Ti_2 cluster on α-cristobalite SiO2(101) with 4.9 single silanols per nm², most stable cluster geometry obtained, surface reaction not included
functional: r2SCAN+rVV10
remark: this method missed its lab check; may include a change of the surface itself; an atom lies within the surface; rests on an intact structure that is metastable against reacting with the surface; the flat form isn't level
−E_form per atom of the adsorbed cluster, relative to isolated adatoms (positive = stable): 1.33 eV
single-atom removal energy, referenced to an isolated adatom on the surface: 2.66 eV
energy per atom relative to the bulk metal: 2.59 eV
binding energy per atom relative to free atoms (positive = bound): 2.28 eV

adsorbed Ag cluster of size n = 4 on W(110), most stable cluster geometry obtained, surface reaction not included
functional: r2SCAN+rVV10
remark: this method missed its lab check
−E_form per atom of the adsorbed cluster, relative to isolated adatoms (positive = stable): 0.10 eV
single-atom removal energy, referenced to an isolated adatom on the surface: 0.17 eV
energy per atom relative to the bulk metal: -0.10 eV
binding energy per atom relative to free atoms (positive = bound): 3.27 eV
fragmentation energy into adsorbed clusters of 2 and 2 atoms: 0.22 eV

Rh_5/θ-TaN(0001) with 1 ML NH occupying the next N sites, most stable cluster geometry obtained, surface reaction not included
functional: PBEsol
remark: the same calculation in r2SCAN+rVV10 missed its lab check; an idealized termination
−E_form per atom of the adsorbed cluster, relative to isolated adatoms (positive = stable): 1.36 eV
energy per atom relative to the bulk metal: 2.65 eV
binding energy per atom relative to free atoms (positive = bound): 4.02 eV

Pt cluster of 2 atoms on the Si(111) surface, each top Si site bearing a single CH3, most stable cluster geometry obtained, surface reaction not included
functional: PBEsol
remark: the same calculation in r2SCAN+rVV10 missed its lab check; includes a reaction with the surface; rests on an intact structure that is metastable against reacting with the surface
−E_form per atom of the adsorbed cluster, relative to isolated adatoms (positive = stable): -1.91 eV
single-atom removal energy, referenced to an isolated adatom on the surface: -3.81 eV

Al_5 on bare β-Mo2N-type tetragonal W2N(001), most stable cluster geometry obtained, surface reaction not included
functional: r2SCAN+rVV10
remark: this method missed its lab check; the program warned about an electronic state; the slab's magnetism may be an artefact; the surface is metastable, as it has a lower form
−E_form per atom of the adsorbed cluster, relative to isolated adatoms (positive = stable): 0.08 eV
single-atom removal energy, referenced to an isolated adatom on the surface: 0.11 eV
energy per atom relative to the bulk metal: -0.85 eV
binding energy per atom relative to free atoms (positive = bound): 4.59 eV
fragmentation energy into adsorbed clusters of 3 and 2 atoms: 0.33 eV

a 5-atom Rh cluster on bare α-MoO3(010), lowest form found, unreacted with the surface
functional: PBEsol
remark: the same calculation in r2SCAN+rVV10 missed its lab check; an atom lies within the surface
−E_form per atom of the adsorbed cluster, relative to isolated adatoms (positive = stable): 0.58 eV
single-atom removal energy, referenced to an isolated adatom on the surface: 0.79 eV
energy per atom relative to the bulk metal: 1.87 eV
binding energy per atom relative to free atoms (positive = bound): 4.80 eV
fragmentation energy into adsorbed clusters of 3 and 2 atoms: 1.01 eV

a 3-atom Ni cluster on Al(111), lowest form found, unreacted with the surface
functional: r2SCAN+rVV10
remark: this method missed its lab check; rests on an intact structure that is metastable against reacting with the surface
−E_form per atom of the adsorbed cluster, relative to isolated adatoms (positive = stable): 0.41 eV
single-atom removal energy, referenced to an isolated adatom on the surface: 0.76 eV
energy per atom relative to the bulk metal: 0.58 eV
binding energy per atom relative to free atoms (positive = bound): 4.27 eV

Ag_5 cluster on the clean GaAs(110) surface, most stable cluster geometry obtained, surface reaction not included
functional: PBEsol
remark: the same calculation in r2SCAN+rVV10 missed its lab check; the flat form isn't level
−E_form per atom of the adsorbed cluster, relative to isolated adatoms (positive = stable): 0.48 eV
single-atom removal energy, referenced to an isolated adatom on the surface: 0.33 eV
energy per atom relative to the bulk metal: 0.73 eV
binding energy per atom relative to free atoms (positive = bound): 2.36 eV
fragmentation energy into adsorbed clusters of 3 and 2 atoms: 0.10 eV

a 2-atom Ir cluster on monolayer h-BN, lowest form found, unreacted with the surface
functional: HSE06+D3(BJ)//r2SCAN+rVV10
remark: the same calculation in r2SCAN+rVV10 missed its lab check
−E_form per atom of the adsorbed cluster, relative to isolated adatoms (positive = stable): 1.54 eV
single-atom removal energy, referenced to an isolated adatom on the surface: 3.08 eV
binding energy per atom relative to free atoms (positive = bound): 2.32 eV

5-atom cobalt nucleus on the surface of monolayer WS2, most stable cluster geometry obtained, surface reaction not included
functional: PBEsol
remark: the same calculation in r2SCAN+rVV10 missed its lab check
−E_form per atom of the adsorbed cluster, relative to isolated adatoms (positive = stable): 0.59 eV
single-atom removal energy, referenced to an isolated adatom on the surface: 0.50 eV
energy per atom relative to the bulk metal: 2.06 eV
binding energy per atom relative to free atoms (positive = bound): 3.75 eV

Sn_3 on clean β-Mo2N(001), most stable cluster geometry obtained, surface reaction not included
functional: r2SCAN+rVV10
remark: this method missed its lab check; the slab's magnetism may be an artefact
−E_form per atom of the adsorbed cluster, relative to isolated adatoms (positive = stable): -0.17 eV
single-atom removal energy, referenced to an isolated adatom on the surface: 0.12 eV
binding energy per atom relative to free atoms (positive = bound): 4.33 eV

adsorbed rhodium cluster of 5 atoms on the clean W-terminated WC(0001) surface, most stable cluster geometry obtained, surface reaction not included
functional: RPBE
remark: the same calculation in r2SCAN+rVV10 missed its lab check; a larger cell may hold a lower, longer shape
−E_form per atom of the adsorbed cluster, relative to isolated adatoms (positive = stable): 0.18 eV
single-atom removal energy, referenced to an isolated adatom on the surface: 0.22 eV
energy per atom relative to the bulk metal: -0.53 eV
binding energy per atom relative to free atoms (positive = bound): 5.52 eV
fragmentation energy into adsorbed clusters of 3 and 2 atoms: 0.45 eV

adsorbed Au cluster of size n = 3 on Co(0001), most stable cluster geometry obtained, surface reaction not included
functional: r2SCAN+rVV10
remark: this method missed its lab check
−E_form per atom of the adsorbed cluster, relative to isolated adatoms (positive = stable): 0.12 eV
single-atom removal energy, referenced to an isolated adatom on the surface: 0.27 eV
energy per atom relative to the bulk metal: 0.09 eV
binding energy per atom relative to free atoms (positive = bound): 3.73 eV

a 4-atom Mo cluster on bare CoSi2(111), ending in a Si-Co-Si trilayer, lowest form found, unreacted with the surface
functional: RPBE
remark: the same calculation in r2SCAN+rVV10 missed its lab check; the flat form isn't level
−E_form per atom of the adsorbed cluster, relative to isolated adatoms (positive = stable): -0.63 eV
energy per atom relative to the bulk metal: 0.79 eV
binding energy per atom relative to free atoms (positive = bound): 4.86 eV
fragmentation energy into adsorbed clusters of 2 and 2 atoms: 0.93 eV

2-atom Ir nucleus on a substrate-free MoS2 monolayer with one S vacancy for every 16 top S sites, most stable cluster geometry obtained, surface reaction not included
functional: rev-vdW-DF2
remark: the same calculation in r2SCAN+rVV10 missed its lab check; each separated part has a vacancy of its own
−E_form per atom of the adsorbed cluster, relative to isolated adatoms (positive = stable): -0.32 eV
single-atom removal energy, referenced to an isolated adatom on the surface: -0.64 eV

a 4-atom Ru cluster on TiN(111), with a full layer of O in the places of the next N, and H on one O in three, lowest form found, unreacted with the surface
functional: PBEsol
remark: the same calculation in r2SCAN+rVV10 missed its lab check; rests on an intact structure that is metastable against reacting with the surface; a cluster reacted with the surface in this method; the flat form may be barely stable, or a saddle; its magnetic state differs between methods; an idealized termination
−E_form per atom of the adsorbed cluster, relative to isolated adatoms (positive = stable): 1.45 eV
single-atom removal energy, referenced to an isolated adatom on the surface: 2.82 eV
energy per atom relative to the bulk metal: 3.54 eV
binding energy per atom relative to free atoms (positive = bound): 4.23 eV
fragmentation energy into adsorbed clusters of 2 and 2 atoms: 3.87 eV

Re_5 cluster on the clean α-Al2O3(0001) surface, most stable cluster geometry obtained, surface reaction not included
functional: r2SCAN+rVV10
remark: this method missed its lab check
−E_form per atom of the adsorbed cluster, relative to isolated adatoms (positive = stable): 3.12 eV
single-atom removal energy, referenced to an isolated adatom on the surface: 4.20 eV
energy per atom relative to the bulk metal: 3.15 eV
binding energy per atom relative to free atoms (positive = bound): 4.81 eV
fragmentation energy into adsorbed clusters of 3 and 2 atoms: 4.43 eV

Ir_3 cluster on the clean IrO2(110) surface, most stable cluster geometry obtained, surface reaction not included
functional: PBEsol
remark: the same calculation in r2SCAN+rVV10 missed its lab check; may include a change of the surface itself; the thin slab distorts
−E_form per atom of the adsorbed cluster, relative to isolated adatoms (positive = stable): 1.41 eV
single-atom removal energy, referenced to an isolated adatom on the surface: 1.90 eV

Ru_3 cluster on the clean AlN(10-10) surface, most stable cluster geometry obtained, surface reaction not included
functional: PBEsol
remark: the same calculation in r2SCAN+rVV10 missed its lab check; the flat form isn't level
−E_form per atom of the adsorbed cluster, relative to isolated adatoms (positive = stable): 0.89 eV
single-atom removal energy, referenced to an isolated adatom on the surface: 0.88 eV
energy per atom relative to the bulk metal: 2.88 eV
binding energy per atom relative to free atoms (positive = bound): 4.88 eV

cluster of 4 Au atoms on a single layer of 1T-HfS2, most stable cluster geometry obtained, surface reaction not included
functional: PBEsol
remark: the same calculation in r2SCAN+rVV10 missed its lab check; rests on an intact structure that is metastable against reacting with the surface
−E_form per atom of the adsorbed cluster, relative to isolated adatoms (positive = stable): 0.58 eV
single-atom removal energy, referenced to an isolated adatom on the surface: 0.75 eV

cluster of 2 Co atoms on a single layer of 1T-PtSe2, most stable cluster geometry obtained, surface reaction not included
functional: r2SCAN+rVV10
remark: this method missed its lab check; rests on an intact structure that is metastable against reacting with the surface
−E_form per atom of the adsorbed cluster, relative to isolated adatoms (positive = stable): 0.09 eV
single-atom removal energy, referenced to an isolated adatom on the surface: 0.19 eV
binding energy per atom relative to free atoms (positive = bound): 2.44 eV

adsorbed Ir cluster of size n = 2 on Ru(0001), most stable cluster geometry obtained, surface reaction not included
functional: PBEsol
remark: the same calculation in r2SCAN+rVV10 missed its lab check
−E_form per atom of the adsorbed cluster, relative to isolated adatoms (positive = stable): 0.24 eV
single-atom removal energy, referenced to an isolated adatom on the surface: 0.48 eV
energy per atom relative to the bulk metal: 1.26 eV
binding energy per atom relative to free atoms (positive = bound): 7.11 eV

a 4-atom Ru cluster on β-Si3N4(10-10) with 4.5 NH2 and 4.5 NH per nm², lowest form found, unreacted with the surface
functional: rev-vdW-DF2
remark: the same calculation in r2SCAN+rVV10 missed its lab check; may include a change of the surface itself; rests on an intact structure that is metastable against reacting with the surface
−E_form per atom of the adsorbed cluster, relative to isolated adatoms (positive = stable): 1.99 eV
single-atom removal energy, referenced to an isolated adatom on the surface: 3.73 eV

a 2-atom Ag cluster on Ti(0001), lowest form found, unreacted with the surface
functional: PBEsol
remark: the same calculation in r2SCAN+rVV10 missed its lab check; the program warned about an electronic state; the slab's magnetism may be an artefact
−E_form per atom of the adsorbed cluster, relative to isolated adatoms (positive = stable): 0.04 eV
single-atom removal energy, referenced to an isolated adatom on the surface: 0.09 eV
energy per atom relative to the bulk metal: -0.24 eV
binding energy per atom relative to free atoms (positive = bound): 3.33 eV

Pd_4/m-HfO2(-111) (clean surface), most stable cluster geometry obtained, surface reaction not included
functional: rev-vdW-DF2
remark: the same calculation in r2SCAN+rVV10 missed its lab check
−E_form per atom of the adsorbed cluster, relative to isolated adatoms (positive = stable): 0.60 eV
single-atom removal energy, referenced to an isolated adatom on the surface: 1.41 eV
energy per atom relative to the bulk metal: 1.38 eV
binding energy per atom relative to free atoms (positive = bound): 2.65 eV
fragmentation energy into adsorbed clusters of 2 and 2 atoms: 1.81 eV

3-atom Rh cluster on bare C54-TiSi2(001), most stable structure found, including reactions with the surface
functional: PBEsol
remark: the same calculation in r2SCAN+rVV10 missed its lab check; may include a change of the surface itself; it reacts with the surface, and a lower structure may well be missing; the thin slab distorts; the surface is metastable, as it has a lower form
−E_form per atom of the adsorbed cluster, relative to isolated adatoms (positive = stable): -0.39 eV

cluster of 3 rhodium atoms on a bare (10-10)-oriented wurtzite ZnO substrate, most stable cluster geometry obtained, surface reaction not included
functional: rev-vdW-DF2
remark: the same calculation in r2SCAN+rVV10 missed its lab check
−E_form per atom of the adsorbed cluster, relative to isolated adatoms (positive = stable): 1.22 eV
energy per atom relative to the bulk metal: 2.35 eV
binding energy per atom relative to free atoms (positive = bound): 3.76 eV

a 3-atom Sb cluster on graphene, lowest form found, unreacted with the surface
functional: rev-vdW-DF2
remark: the same calculation in r2SCAN+rVV10 missed its lab check
−E_form per atom of the adsorbed cluster, relative to isolated adatoms (positive = stable): 1.87 eV
single-atom removal energy, referenced to an isolated adatom on the surface: 2.32 eV
binding energy per atom relative to free atoms (positive = bound): 2.05 eV

a 6-atom Cu cluster on bare bixbyite In2O3(111), lowest form found, unreacted with the surface
functional: rev-vdW-DF2
remark: the same calculation in r2SCAN+rVV10 missed its lab check
−E_form per atom of the adsorbed cluster, relative to isolated adatoms (positive = stable): 0.08 eV
single-atom removal energy, referenced to an isolated adatom on the surface: 0.39 eV
energy per atom relative to the bulk metal: 0.83 eV
binding energy per atom relative to free atoms (positive = bound): 2.77 eV
fragmentation energy into adsorbed clusters of 3 and 3 atoms: 0.65 eV

a 3-atom Au cluster on bare MgO(100), lowest form found, unreacted with the surface
functional: rev-vdW-DF2
remark: the same calculation in r2SCAN+rVV10 missed its lab check
−E_form per atom of the adsorbed cluster, relative to isolated adatoms (positive = stable): 0.84 eV
single-atom removal energy, referenced to an isolated adatom on the surface: 0.62 eV
energy per atom relative to the bulk metal: 1.45 eV
binding energy per atom relative to free atoms (positive = bound): 1.92 eV

cluster of 6 Ru atoms on a single layer of 1T-SnS2, most stable cluster geometry obtained, surface reaction not included
functional: r2SCAN+rVV10
remark: this method missed its lab check; a larger cell may hold a lower, longer shape; rests on an intact structure that is metastable against reacting with the surface
−E_form per atom of the adsorbed cluster, relative to isolated adatoms (positive = stable): -0.08 eV
single-atom removal energy, referenced to an isolated adatom on the surface: 0.16 eV
energy per atom relative to the bulk metal: 1.95 eV
binding energy per atom relative to free atoms (positive = bound): 4.72 eV

adsorbed W cluster of size n = 2 on Cu(111), most stable cluster geometry obtained, surface reaction not included
functional: r2SCAN+rVV10
remark: this method missed its lab check
−E_form per atom of the adsorbed cluster, relative to isolated adatoms (positive = stable): 1.47 eV
single-atom removal energy, referenced to an isolated adatom on the surface: 2.94 eV
energy per atom relative to the bulk metal: 3.74 eV
binding energy per atom relative to free atoms (positive = bound): 4.61 eV